Computed values

With r²SCAN, we obtain for the 96 O atoms in InGaZnO4 in a low-density amorphous state at 4.75 g/cm³ (defect-free, melt-quenched sample 4) (remark: such values missed their lab check; a learned potential made the glass) a mean absolute C_Q(¹⁷O) (all sites) of 4.33 MHz, an average absolute ¹⁷O NQCC (C_Q) across the 73 sites bonded to 3 metal cations of 4.84 MHz and an average absolute ¹⁷O NQCC (C_Q) across the 22 sites bonded to 4 metal cations of 2.56 MHz. Calculations on the 90 O atoms in amorphous 1:1:2 indium-gallium-zinc oxide (defect-free, melt-quenched sample 1) with r2SCAN with semicore states (remark: such values missed their lab check; a learned potential made the glass) yield a mean absolute C_Q(¹⁷O) (all sites) of 3.51 MHz, an average absolute ¹⁷O NQCC (C_Q) across the 40 sites bonded to 3 metal cations of 4.67 MHz and an average absolute ¹⁷O NQCC (C_Q) across the 50 sites bonded to 4 metal cations of 2.59 MHz.